Computed values

RhNiScSi2 in I-4m2 by PBEsol => bulk modulus 167 GPa
GaHf2O in P63/mmc by HSE06 => bulk modulus 161 GPa